Simulation summary

compound  space group  theory  C_abs/V of a small sphere in water (400–700 nm) [μm²/μm³]  C_abs/V of a small sphere in water (700–1350 nm) [μm²/μm³]
Ag4Al3  Cm  r2SCAN  12  2.4
PY6Zn23  Fm-3m  r2SCAN  13  4.3
Ti2W3As4  Cm  r2SCAN  13  4.7
BaLaMg6  Amm2  r2SCAN  26  5.2
ScCoRuGe  F-43m  r2SCAN  11  3.2
ordered Hf0.5Ti0.5P  P6_3mc  r2SCAN  16  5.3
Y2MgRu3  P63/mmc  r2SCAN  13  3.9
Si3Yb  I4/mmm  r2SCAN  9.7  3.2